Relaxed structures from a DFT study of Nb on Al's site in Al2O3 (R-3c)

They can include metastable forms and reference structures, such as a clean host or a free molecule. Learned potentials proposed many of the starting structures, and made any amorphous part.

A periodic cell (Al75NbO114, charge -1, net moment 3 μB), relaxed in HSE06:
190
Lattice="4.7596 10.9917 -4.3321 7.1393 -9.6178 -4.3321 -11.8989 -1.374 -4.3321" pbc="T T T"
Al -0.003 0.001 -11.085
Al -0.004 -2.749 -10.594
Al -2.377 1.371 -10.594
Al 2.381 1.371 -10.592
O -3.114 -5.391 -9.754
O -0.915 -4.153 -9.793
O -3.103 -2.869 -9.78
O 1.647 -2.858 -9.75
O -0.724 -1.252 -9.78
O -3.313 -0.001 -9.78
O 1.466 -0.002 -9.754
O 6.217 0.004 -9.752
O -0.706 1.284 -9.793
O -3.108 2.855 -9.75
O 4.03 -1.257 -9.748
O 4.03 1.263 -9.748
O 1.654 2.849 -9.747
O -0.927 4.12 -9.749
O -3.124 5.37 -9.743
Al -4.762 -5.498 -8.901
Al 0.002 -5.494 -8.909
Al -2.38 -1.374 -8.914
Al 2.383 -1.376 -8.901
Al 7.139 -1.374 -8.91
Al -0.003 2.749 -8.909
Al 4.757 2.748 -8.904
Al -4.76 2.751 -8.901
Al -2.408 6.858 -8.904
Al -2.378 -4.144 -8.45
Al -4.78 0.009 -8.45
Al 0.018 0.013 -8.45
Al -4.76 -8.245 -8.424
Al 2.382 -4.12 -8.422
Al 4.761 0.001 -8.424
Al 9.519 0 -8.443
Al -2.383 4.122 -8.422
Al 2.375 4.11 -8.424
Al -4.764 8.25 -8.421
O -1.554 -2.717 -7.713
O -3.956 -1.417 -7.713
O -1.629 0.013 -7.713
O -3.832 -9.619 -7.59
O -6.413 -8.356 -7.589
O -1.654 -8.357 -7.58
O -4.033 -6.767 -7.581
O 0.725 -6.756 -7.578
O -6.22 -5.507 -7.59
O -1.459 -5.511 -7.589
O 3.304 -5.482 -7.569
O -4.035 -4.25 -7.59
O 0.742 -4.247 -7.583
O 5.494 -4.23 -7.58
O -6.429 -2.641 -7.583
O 3.12 -2.633 -7.59
O 7.869 -2.637 -7.589
O 0.939 -1.369 -7.59
O 5.683 -1.376 -7.589
O 10.443 -1.374 -7.598
O -6.423 -0.103 -7.589
O 3.117 -0.11 -7.581
O 7.867 -0.113 -7.598
O -4.043 1.498 -7.59
O 0.742 1.492 -7.589
O 5.487 1.491 -7.59
O 10.247 1.487 -7.598
O 3.304 2.746 -7.58
O 8.061 2.748 -7.589
O -6.223 2.754 -7.581
O -1.453 2.766 -7.583
O -4.039 4.019 -7.59
O 0.729 4.006 -7.578
O 5.486 4.012 -7.577
O -6.41 5.61 -7.589
O -1.664 5.603 -7.569
O 3.107 5.596 -7.58
O -3.844 6.873 -7.58
O -6.411 8.133 -7.589
O -1.661 8.128 -7.574
O -4.028 9.731 -7.577
O 0.908 6.84 -7.527
Al 9.521 -2.746 -6.753
Al 7.14 1.371 -6.753
Al -7.139 -6.874 -6.738
Al -2.385 -6.873 -6.736
Al 2.373 -6.854 -6.725
Al -4.774 -2.763 -6.737
Al 0.02 -2.753 -6.737
Al 4.763 -2.745 -6.738
Al -7.14 1.38 -6.736
Al -2.386 1.393 -6.737
Al 2.385 1.371 -6.736
Al -4.764 5.498 -6.738
Al -0.01 5.482 -6.725
Al 4.756 5.495 -6.737
Al -2.379 9.621 -6.737
Al 2.383 -9.605 -6.256
Al -4.766 -5.493 -6.25
Al -0.003 -5.496 -6.261
Al 4.764 -5.498 -6.257
Al -7.138 -1.371 -6.261
Al 2.38 -1.381 -6.25
Al 7.14 -1.37 -6.262
Al -9.522 2.748 -6.26
Al 0.002 2.745 -6.261
Al -4.754 2.752 -6.25
Al 4.761 2.75 -6.26
Al -2.381 6.875 -6.257
Al 2.367 6.867 -6.256
Al 7.135 6.866 -6.257
Nb -2.38 -1.374 -6.23
O 6.38 0.121 -5.461
O 4.034 -9.729 -5.422
O 1.644 -8.132 -5.4
O 6.414 -8.134 -5.419
O -0.921 -6.875 -5.415
O 3.84 -6.862 -5.406
O -3.112 -5.643 -5.408
O 1.651 -5.618 -5.409
O 6.415 -5.61 -5.416
O -5.57 -4.051 -5.426
O -0.723 -4.02 -5.417
O 4.051 -4.016 -5.411
O 1.533 -2.798 -5.426
O -8.07 -2.743 -5.409
O 6.221 -2.745 -5.418
O -10.244 -1.48 -5.4
O -5.5 -1.486 -5.417
O 4.035 -1.489 -5.417
O -7.873 0.113 -5.415
O 1.683 0.127 -5.408
O -10.44 1.374 -5.416
O -5.711 1.394 -5.408
O -0.917 1.384 -5.417
O 3.845 1.382 -5.415
O -7.879 2.639 -5.415
O 1.654 2.639 -5.415
O 6.408 2.644 -5.422
O -3.103 2.727 -5.426
O -5.488 4.239 -5.417
O -0.72 4.238 -5.409
O 4.03 4.233 -5.416
O -3.307 5.516 -5.411
O 1.46 5.49 -5.4
O 6.212 5.493 -5.416
O -0.737 6.757 -5.406
O 4.028 6.756 -5.419
O 6.416 8.35 -5.406
O 1.649 8.358 -5.422
O 3.836 9.615 -5.422
O -3.454 -2.96 -5.344
O -0.469 -1.511 -5.344
O -3.217 0.349 -5.344
Al 4.76 -8.243 -4.578
Al -2.375 -4.153 -4.561
Al 2.404 -4.141 -4.572
Al -9.518 0.002 -4.571
Al -4.79 0.011 -4.561
Al 0.025 0.02 -4.561
Al 4.76 -0.003 -4.577
Al 2.381 4.12 -4.571
Al -2.376 4.152 -4.572
Al 4.759 8.243 -4.578
Al 2.376 -6.876 -4.089
Al -4.775 -2.788 -4.079
Al 4.76 -2.751 -4.09
Al 0.042 -2.741 -4.079
Al -7.148 1.384 -4.092
Al -2.407 1.407 -4.079
Al 2.392 1.376 -4.092
Al 0.007 5.496 -4.089
Al 4.758 5.497 -4.092
O -1.648 -2.869 -3.258
O -4.041 -1.26 -3.258
O -1.451 0.008 -3.258
O 3.104 5.38 -3.258
O 3.109 -5.391 -3.248
O 0.93 -4.129 -3.242
O 3.119 -2.868 -3.237
O 0.761 -1.26 -3.195
O -6.227 0.007 -3.248
O 3.305 0.002 -3.246
O -4.049 1.29 -3.195
O 0.739 1.267 -3.248
O -1.65 2.87 -3.242
O 3.109 2.862 -3.248
O 0.922 4.119 -3.245
Al -2.38 -1.374 -2.439
Al 2.396 -1.376 -2.393
Al 0.002 2.746 -2.405
Al 0.009 -0.009 -1.924

A periodic cell (Al75NbO114, net moment 2 μB), relaxed in HSE06:
190
Lattice="4.7596 10.9917 -4.3321 7.1393 -9.6178 -4.3321 -11.8989 -1.374 -4.3321" pbc="T T T"
Al 0.01 0.004 -11.08
Al 0 -2.748 -10.589
Al -2.38 1.377 -10.594
Al 2.388 1.386 -10.601
O -3.133 -2.865 -9.786
O 4.039 -1.261 -9.753
O -3.308 0.006 -9.753
O 1.465 0.023 -9.786
O 4.039 1.264 -9.754
O -3.107 2.86 -9.752
O 1.65 2.866 -9.752
O -0.924 4.126 -9.75
O -3.118 -5.39 -9.75
O -0.92 -4.121 -9.73
O 1.648 -2.859 -9.73
O -0.729 -1.265 -9.73
O 6.221 -0.003 -9.747
O -0.729 1.273 -9.75
O -3.108 5.382 -9.743
Al -4.778 -5.502 -8.907
Al 0.021 -5.53 -8.922
Al -2.42 -1.375 -8.922
Al 7.142 -1.379 -8.908
Al 2.398 -1.339 -8.922
Al 4.762 2.742 -8.902
Al -4.757 2.753 -8.908
Al 0.004 2.766 -8.907
Al -2.38 6.869 -8.906
Al -4.762 -8.243 -8.427
Al -2.42 -4.156 -8.448
Al 2.428 -4.14 -8.448
Al -4.779 0.016 -8.424
Al 4.783 0.008 -8.424
Al 9.517 0.001 -8.42
Al -0.009 0.051 -8.448
Al -2.379 4.123 -8.427
Al 2.382 4.121 -8.42
Al -4.758 8.244 -8.42
O -3.839 -9.613 -7.593
O -6.411 -8.356 -7.582
O -1.658 -8.357 -7.585
O -4.035 -6.759 -7.584
O 0.725 -6.824 -7.573
O -6.226 -5.502 -7.584
O -1.455 -5.498 -7.577
O 3.326 -5.515 -7.589
O 0.826 -4.419 -7.641
O -4.06 -4.245 -7.589
O 5.491 -4.237 -7.584
O -6.416 -2.634 -7.579
O -1.86 -2.628 -7.641
O 3.109 -2.633 -7.577
O 7.864 -2.641 -7.593
O 5.686 -1.379 -7.585
O 10.443 -1.372 -7.578
O -3.892 -1.338 -7.573
O 1.033 -1.198 -7.641
O -6.424 -0.108 -7.583
O -1.654 -0.113 -7.577
O 3.167 -0.082 -7.573
O 7.864 -0.109 -7.587
O -4.029 1.492 -7.585
O 0.733 1.516 -7.589
O 5.499 1.495 -7.583
O 10.251 1.485 -7.576
O -6.218 2.743 -7.587
O 8.065 2.748 -7.581
O -1.456 2.752 -7.584
O 3.306 2.751 -7.579
O -4.026 4.009 -7.593
O 0.728 4.021 -7.584
O 5.488 4.013 -7.579
O -6.413 5.608 -7.578
O -1.652 5.607 -7.582
O 3.097 5.598 -7.559
O -3.84 6.867 -7.576
O 0.918 6.872 -7.579
O -6.41 8.129 -7.578
O -1.653 8.128 -7.581
O -4.027 9.731 -7.587
Nb 0 -2.748 -6.814
Al -7.142 -6.872 -6.74
Al -2.387 -6.869 -6.739
Al 2.383 -6.879 -6.744
Al 4.762 -2.755 -6.739
Al -4.769 -2.747 -6.744
Al 9.51 -2.741 -6.748
Al -7.142 1.375 -6.74
Al -2.376 1.38 -6.739
Al 2.385 1.381 -6.744
Al 7.142 1.375 -6.74
Al -4.761 5.484 -6.748
Al -0.001 5.499 -6.74
Al 4.757 5.492 -6.732
Al -2.38 9.614 -6.74
Al 2.381 -9.62 -6.256
Al -4.765 -5.494 -6.262
Al 0.007 -5.548 -6.254
Al 4.76 -5.502 -6.262
Al -7.142 -1.374 -6.256
Al -2.429 -1.354 -6.254
Al 7.125 -1.373 -6.269
Al 2.421 -1.342 -6.254
Al -9.522 2.746 -6.262
Al -4.753 2.735 -6.269
Al 0.005 2.751 -6.262
Al 4.761 2.75 -6.256
Al -2.378 6.868 -6.262
Al 2.38 6.868 -6.245
Al 7.141 6.871 -6.245
O -5.472 4.215 -5.454
O 4.031 -9.731 -5.411
O 1.656 -8.138 -5.409
O 6.412 -8.131 -5.411
O -0.928 -6.887 -5.41
O 3.84 -6.874 -5.417
O -3.114 -5.609 -5.415
O 1.657 -5.615 -5.411
O 6.408 -5.611 -5.418
O -5.494 -4.011 -5.417
O 4.034 -4.015 -5.415
O -3.312 -2.75 -5.411
O 6.212 -2.752 -5.42
O -8.063 -2.748 -5.41
O -10.249 -1.486 -5.41
O -5.496 -1.488 -5.409
O 4.048 -1.482 -5.41
O -7.873 0.109 -5.415
O -3.121 0.124 -5.41
O 1.654 0.121 -5.411
O 6.405 0.117 -5.422
O -10.443 1.375 -5.42
O -5.684 1.366 -5.422
O -0.92 1.379 -5.415
O 3.839 1.381 -5.409
O -7.871 2.628 -5.421
O -3.103 2.634 -5.42
O 1.653 2.641 -5.417
O 6.411 2.641 -5.415
O -0.725 4.233 -5.418
O 4.032 4.234 -5.411
O -3.293 5.49 -5.418
O 1.455 5.496 -5.411
O 6.217 5.496 -5.41
O -0.73 6.756 -5.42
O 4.031 6.757 -5.406
O 1.652 8.355 -5.41
O 6.411 8.356 -5.406
O 3.836 9.618 -5.406
O -0.733 -4.084 -5.334
O 1.523 -2.715 -5.334
O -0.791 -1.445 -5.334
Al 4.76 -8.244 -4.574
Al -2.397 -4.131 -4.552
Al 2.396 -4.132 -4.552
Al -9.525 0 -4.576
Al -4.766 0 -4.569
Al 0 0.02 -4.552
Al 4.763 0.005 -4.569
Al -2.366 4.109 -4.575
Al 2.379 4.123 -4.573
Al 4.759 8.244 -4.568
Al 2.38 -6.875 -4.093
Al -4.765 -2.746 -4.093
Al 4.759 -2.746 -4.088
Al -7.144 1.349 -4.092
Al -2.381 1.372 -4.088
Al 2.384 1.377 -4.093
Al 0 5.494 -4.095
Al 4.759 5.494 -4.088
Al 0 -2.748 -4.031
O -6.214 -0.014 -3.251
O -1.641 2.855 -3.252
O 0.922 4.122 -3.25
O 3.108 -5.389 -3.247
O 0.929 -4.124 -3.226
O -1.656 -2.865 -3.226
O 3.122 -2.865 -3.226
O -4.029 -1.264 -3.247
O 0.727 -1.256 -3.226
O -1.46 0.015 -3.226
O 3.299 -0.001 -3.247
O -4.03 1.256 -3.247
O 0.733 1.264 -3.247
O 3.106 2.863 -3.249
O 3.108 5.387 -3.244
Al -2.382 -1.37 -2.4
Al 2.384 -1.375 -2.4
Al 0.003 2.747 -2.408
Al -0.002 0.001 -1.913

A periodic cell (Al75NbO114, charge +1, net moment 1 μB), relaxed in HSE06:
190
Lattice="4.7596 10.9917 -4.3321 7.1393 -9.6178 -4.3321 -11.8989 -1.374 -4.3321" pbc="T T T"
Al 0.006 0.004 -11.087
Al 0.001 -2.745 -10.595
Al -2.382 1.38 -10.597
Al 2.385 1.383 -10.598
O -3.118 -2.866 -9.767
O 4.042 -1.263 -9.751
O -3.304 0.008 -9.751
O 1.461 0.016 -9.769
O -0.731 1.274 -9.752
O -3.108 2.862 -9.751
O 1.646 2.862 -9.751
O -0.925 4.127 -9.751
O -3.113 -5.39 -9.747
O -0.913 -4.123 -9.726
O 1.652 -2.852 -9.726
O -0.727 -1.262 -9.734
O 6.221 -0.001 -9.745
O 4.035 1.258 -9.748
O -3.108 5.384 -9.744
Al -4.777 -5.505 -8.908
Al 0.002 -5.54 -8.939
Al -2.407 -1.366 -8.93
Al 7.143 -1.378 -8.907
Al 2.405 -1.338 -8.928
Al 4.762 2.729 -8.89
Al -4.757 2.751 -8.907
Al 0 2.768 -8.908
Al -2.378 6.87 -8.907
Al -2.424 -4.157 -8.454
Al 2.461 -4.132 -8.479
Al -0.018 0.06 -8.46
Al -4.763 -8.246 -8.428
Al -4.77 0.013 -8.424
Al 4.783 0.003 -8.424
Al 9.518 0.001 -8.42
Al -2.379 4.124 -8.426
Al 2.377 4.115 -8.414
Al -4.757 8.247 -8.421
O -3.838 -9.614 -7.591
O -6.413 -8.356 -7.585
O -1.655 -8.352 -7.582
O -4.036 -6.758 -7.587
O 0.723 -6.779 -7.574
O -6.223 -5.499 -7.584
O -1.442 -5.489 -7.568
O 3.313 -5.501 -7.589
O 0.8 -4.321 -7.621
O -4.048 -4.241 -7.586
O 5.488 -4.237 -7.586
O -6.412 -2.634 -7.577
O -1.777 -2.629 -7.625
O 3.099 -2.628 -7.576
O 7.867 -2.639 -7.587
O -3.866 -1.356 -7.576
O 5.685 -1.379 -7.583
O 10.445 -1.373 -7.576
O 0.982 -1.231 -7.609
O -6.415 -0.109 -7.579
O -1.654 -0.117 -7.576
O 3.145 -0.092 -7.576
O 7.867 -0.112 -7.582
O -4.028 1.49 -7.581
O 0.731 1.507 -7.588
O 5.496 1.489 -7.579
O 10.25 1.485 -7.579
O -6.216 2.747 -7.578
O 3.306 2.748 -7.575
O 8.063 2.747 -7.583
O -1.456 2.752 -7.584
O -4.028 4.009 -7.587
O 0.727 4.017 -7.583
O 5.488 4.011 -7.58
O -6.412 5.609 -7.576
O -1.65 5.61 -7.583
O 3.101 5.601 -7.568
O -3.839 6.871 -7.578
O 0.92 6.873 -7.58
O -6.409 8.13 -7.578
O -1.653 8.132 -7.582
O -4.029 9.733 -7.583
Nb 0.042 -2.781 -6.797
Al 9.513 -2.745 -6.753
Al -4.759 5.491 -6.763
Al -7.14 -6.872 -6.74
Al -2.401 -6.876 -6.739
Al 2.391 -6.875 -6.741
Al -4.771 -2.751 -6.74
Al 4.77 -2.755 -6.738
Al -7.141 1.373 -6.741
Al -2.376 1.385 -6.741
Al 2.381 1.389 -6.74
Al 7.143 1.374 -6.739
Al -0.001 5.497 -6.739
Al 4.756 5.486 -6.728
Al -2.38 9.618 -6.74
Al 2.379 -9.618 -6.253
Al -4.767 -5.494 -6.26
Al 4.761 -5.498 -6.26
Al -7.14 -1.373 -6.252
Al 7.132 -1.374 -6.264
Al -2.449 -1.342 -6.257
Al -9.527 2.742 -6.266
Al -4.755 2.74 -6.264
Al 0.004 2.749 -6.261
Al -2.37 6.872 -6.267
Al -0.012 -5.601 -6.221
Al 2.455 -1.319 -6.247
Al 4.762 2.747 -6.249
Al 2.378 6.866 -6.242
Al 7.143 6.869 -6.24
O 4.031 -9.729 -5.414
O 1.649 -8.129 -5.413
O 6.408 -8.132 -5.416
O -0.937 -6.905 -5.4
O 3.833 -6.868 -5.418
O -3.112 -5.612 -5.418
O 1.647 -5.6 -5.419
O 6.407 -5.612 -5.419
O -0.733 -4.08 -5.355
O -5.488 -4.008 -5.416
O 4.031 -4.009 -5.418
O 6.217 -2.753 -5.418
O -8.062 -2.748 -5.412
O -3.302 -2.748 -5.415
O 1.521 -2.697 -5.358
O -10.248 -1.488 -5.413
O -5.489 -1.485 -5.41
O -0.761 -1.488 -5.388
O 4.06 -1.479 -5.409
O -7.87 0.11 -5.413
O -3.12 0.124 -5.408
O 1.653 0.118 -5.413
O 6.414 0.116 -5.416
O -10.445 1.373 -5.419
O -5.686 1.376 -5.412
O -0.92 1.37 -5.418
O 3.839 1.375 -5.409
O -7.876 2.624 -5.419
O -3.104 2.635 -5.418
O 1.652 2.637 -5.416
O 6.412 2.639 -5.413
O -5.479 4.231 -5.428
O -0.722 4.231 -5.418
O 4.032 4.233 -5.41
O -3.287 5.491 -5.424
O 1.457 5.495 -5.412
O 6.216 5.496 -5.409
O -0.726 6.756 -5.419
O 4.032 6.758 -5.411
O 1.653 8.356 -5.412
O 6.41 8.356 -5.411
O 3.837 9.617 -5.412
Al 4.758 -8.243 -4.575
Al -9.524 0 -4.577
Al -4.769 0.004 -4.565
Al 0.006 0.021 -4.551
Al 4.772 0.009 -4.563
Al -2.357 4.106 -4.577
Al 2.379 4.121 -4.574
Al 4.76 8.244 -4.571
Al -2.409 -4.136 -4.55
Al 2.405 -4.134 -4.544
Al 2.379 -6.878 -4.088
Al -4.766 -2.742 -4.089
Al 4.765 -2.744 -4.086
Al -7.145 1.354 -4.091
Al -2.382 1.372 -4.089
Al 2.387 1.377 -4.088
Al 0.003 5.495 -4.094
Al 4.76 5.493 -4.087
Al -0.001 -2.758 -4.001
O -1.647 2.855 -3.253
O 0.922 4.121 -3.25
O 3.107 -5.388 -3.248
O 0.93 -4.127 -3.234
O -1.656 -2.863 -3.238
O 3.117 -2.864 -3.237
O -4.031 -1.261 -3.247
O 0.728 -1.26 -3.24
O -6.216 -0.003 -3.246
O -1.456 0 -3.247
O 3.303 -0.001 -3.247
O -4.031 1.261 -3.247
O 0.732 1.26 -3.248
O 3.108 2.862 -3.249
O 3.109 5.386 -3.244
Al -2.386 -1.369 -2.398
Al 2.388 -1.373 -2.399
Al 0.001 2.746 -2.408
Al -0.002 0.002 -1.912

A periodic cell (Al75NbO114, charge +2), relaxed in HSE06:
190
Lattice="4.7596 10.9917 -4.3321 7.1393 -9.6178 -4.3321 -11.8989 -1.374 -4.3321" pbc="T T T"
Al 0.003 0.004 -11.091
Al 0.01 -2.757 -10.601
Al -2.377 1.388 -10.601
Al 2.379 1.374 -10.588
O -3.112 -2.865 -9.753
O -0.723 -1.262 -9.753
O -3.306 0.006 -9.753
O -0.922 4.126 -9.753
O -3.109 5.387 -9.753
O -3.114 -5.382 -9.747
O -0.924 -4.122 -9.746
O 1.651 -2.863 -9.748
O 4.031 -1.264 -9.744
O 1.458 -0.005 -9.747
O 6.217 -0.002 -9.75
O -0.728 1.261 -9.746
O 4.028 1.26 -9.743
O -3.106 2.862 -9.748
O 1.65 2.857 -9.745
Al -2.38 -1.374 -9.03
Al -4.772 -5.498 -8.91
Al 0.007 -5.501 -8.914
Al 2.388 -1.383 -8.91
Al 7.136 -1.376 -8.908
Al 4.76 2.743 -8.901
Al -4.756 2.76 -8.91
Al 0.001 2.757 -8.914
Al -2.4 6.869 -8.905
Al -2.386 -4.158 -8.455
Al -4.788 0.023 -8.455
Al 0.034 0.013 -8.455
Al -4.759 -8.239 -8.418
Al 2.399 -4.132 -8.441
Al 4.755 -0.001 -8.418
Al 9.519 0 -8.422
Al -2.38 4.145 -8.441
Al 2.381 4.095 -8.418
Al -4.763 8.247 -8.421
O -3.839 -9.614 -7.581
O -6.41 -8.354 -7.583
O -1.659 -8.353 -7.576
O 0.725 -6.764 -7.579
O -4.031 -6.749 -7.579
O -6.216 -5.486 -7.583
O -1.455 -5.491 -7.576
O 3.309 -5.504 -7.588
O 0.751 -4.264 -7.596
O -4.026 -4.22 -7.574
O 5.488 -4.23 -7.585
O -6.449 -2.64 -7.596
O -1.607 -2.64 -7.605
O 3.099 -2.639 -7.583
O 7.868 -2.633 -7.585
O -3.863 -1.41 -7.605
O 0.908 -1.376 -7.574
O 5.68 -1.374 -7.583
O 10.441 -1.372 -7.582
O -6.408 -0.116 -7.576
O -1.67 -0.071 -7.605
O 3.1 -0.116 -7.579
O 7.869 -0.112 -7.582
O -4.022 1.475 -7.574
O 0.723 1.486 -7.576
O 5.486 1.483 -7.581
O 10.246 1.485 -7.582
O -6.21 2.743 -7.579
O 3.304 2.741 -7.576
O 8.064 2.747 -7.585
O -1.443 2.783 -7.596
O -4.024 4.004 -7.583
O 0.735 4.011 -7.579
O 5.489 4.004 -7.578
O -6.41 5.607 -7.583
O -1.648 5.618 -7.588
O 3.115 5.595 -7.573
O -3.841 6.869 -7.585
O 0.931 6.87 -7.582
O -6.413 8.131 -7.585
O -1.671 8.136 -7.575
O -4.037 9.732 -7.578
Al -4.868 -2.801 -6.77
Al 0.1 -2.814 -6.77
Al 9.52 -2.752 -6.759
Al 7.135 1.375 -6.759
Al -2.372 1.495 -6.77
Al -7.139 -6.866 -6.749
Al -2.382 -6.872 -6.736
Al 2.378 -6.867 -6.735
Al 4.756 -2.748 -6.749
Al -7.141 1.377 -6.736
Al 2.382 1.374 -6.736
Al -4.758 5.494 -6.749
Al -0.002 5.493 -6.735
Al 4.767 5.48 -6.724
Al -2.398 9.619 -6.724
Al -4.755 -5.51 -6.257
Al -0.001 -5.52 -6.258
Al 4.759 -5.494 -6.256
Al -7.161 -1.361 -6.258
Al 2.39 -1.362 -6.257
Al 7.125 -1.378 -6.269
Al -9.519 2.749 -6.256
Al 4.76 2.747 -6.256
Al -4.775 2.751 -6.257
Al 0.021 2.76 -6.258
Al -2.382 6.869 -6.256
Al 7.141 6.869 -6.256
Al 2.376 -9.616 -6.229
Nb -2.38 -1.374 -6.202
Al 2.379 6.866 -6.229
O 4.032 -9.731 -5.421
O 1.65 -8.132 -5.412
O 6.408 -8.131 -5.418
O -0.925 -6.872 -5.409
O 3.835 -6.871 -5.421
O -3.105 -5.612 -5.409
O 1.647 -5.609 -5.417
O 6.408 -5.607 -5.412
O -5.491 -4.007 -5.416
O -0.722 -3.988 -5.425
O 4.028 -4.011 -5.421
O -3.295 -2.815 -5.405
O 1.456 -2.751 -5.416
O -8.062 -2.744 -5.417
O 6.213 -2.746 -5.416
O -10.248 -1.485 -5.412
O -5.473 -1.502 -5.425
O 4.027 -1.487 -5.421
O -0.675 -1.446 -5.405
O -7.869 0.116 -5.409
O -3.171 0.139 -5.405
O 1.653 0.118 -5.409
O 6.411 0.114 -5.414
O -10.443 1.378 -5.411
O -5.689 1.373 -5.409
O -0.945 1.369 -5.425
O 3.84 1.375 -5.412
O -7.87 2.638 -5.412
O -3.105 2.637 -5.416
O 1.654 2.635 -5.409
O 6.415 2.64 -5.415
O -5.485 4.232 -5.421
O -0.726 4.232 -5.417
O 4.034 4.233 -5.411
O -3.3 5.495 -5.421
O 1.458 5.495 -5.412
O 6.218 5.498 -5.412
O -0.727 6.758 -5.421
O 4.032 6.76 -5.418
O 1.652 8.359 -5.421
O 6.41 8.358 -5.421
O 3.834 9.617 -5.421
Al 4.759 -8.24 -4.576
Al 2.391 -4.139 -4.573
Al -9.524 0.002 -4.569
Al 4.751 -0.003 -4.582
Al -2.371 4.14 -4.573
Al 2.383 4.126 -4.569
Al 4.763 8.242 -4.576
Al -2.342 -4.2 -4.516
Al -4.847 0.007 -4.516
Al 0.049 0.072 -4.516
Al 2.379 -6.873 -4.089
Al 4.74 -2.759 -4.109
Al -7.164 1.386 -4.086
Al 2.402 1.389 -4.086
Al 0.003 5.497 -4.089
Al 4.763 5.493 -4.086
Al -4.807 -2.771 -4.046
Al 0.044 -2.777 -4.046
Al -2.377 1.427 -4.046
O 3.111 -5.386 -3.253
O -1.642 -2.852 -3.273
O 3.098 -2.862 -3.256
O -4.03 -1.274 -3.273
O -1.468 0.005 -3.273
O 0.929 -4.141 -3.243
O 0.724 -1.254 -3.249
O -6.232 0.001 -3.241
O 3.298 0.006 -3.247
O -4.036 1.255 -3.249
O 0.736 1.275 -3.241
O -1.638 2.875 -3.243
O 3.114 2.866 -3.244
O 0.927 4.126 -3.246
O 3.112 5.384 -3.249
Al -2.38 -1.374 -2.394
Al 2.383 -1.374 -2.403
Al 0.01 2.763 -2.392
Al 0.003 0.002 -1.897
